Calculated properties

1. BiYTe in P4/nmm: GGA-PBEsol cell volume per atom 28.8 Å3/atom
2. Rh2B3 in P6_3/mmc: HSE cell volume per atom 9.6 Å3/atom
3. HfTa2N in P4/nmm: HSE (remark: without LO-TO splitting) highest Γ-point phonon frequency 579 cm⁻¹
4. Ti3VS6 in R-3: GGA-PBEsol cell volume per atom 16.5 Å3/atom
5. Pt3V2 in Cmcm, lattice fixed to that of V2Ni3: HSE DOS near EF (about ±0.2 eV) 0.524 states/eV per atom
6. Al6PAs5 in R3: PBE0 computed minimum direct band gap 3.296 eV, median optical transition energy 5.917 eV
7. Co7Mo2Nb4 in R3m, +3.6% (0001) biaxial strain: MACE-MPA-0 (machine-learned potential) strain energy 33.47 meV/atom, half-trace of the in-plane stress tensor (compression negative) 10.52 GPa
8. BaPbSn2O6 in Pmm2, -4.5% biaxial strain in the (010) plane, other dimensions held: r²SCAN conduction-band effective mass 0.30 mₑ